First-principles data

We ran DFT (PBEsol) on CuFr2Cl5 (P4/mmm, no. 123) (ε_biax = +0.75% in the (001) plane) (remark: doubtful: the k-mesh, or the interpolation on it, may be too coarse) and found that its maximum site-projected spin moment is 0.290 μB.
We ran MACE-MPA-0 (machine-learned potential) on CdSc2CSn (P4/mmm) (remark: without LO-TO splitting) and found that its highest phonon wavenumber at q = 0 (without LO–TO splitting) is 495 cm-1.
When CO2 (Pnma, no. 62) is calculated with DFT (PBEsol), the m_e* is 0.84 m_e.
We ran MACE-MPA-0 (machine-learned potential) on Lu6CN2 (C2/m, no. 12) and found that its VRH shear modulus G is 34.86 GPa, its Hill-averaged Young's modulus is 92.35 GPa, its Hill-averaged Poisson ratio is 0.325, its longitudinal wave velocity of the polycrystalline aggregate is 3.599 km/s, its polycrystalline shear wave velocity is 1.835 km/s and its Debye temperature (elastic) is 227.7 K.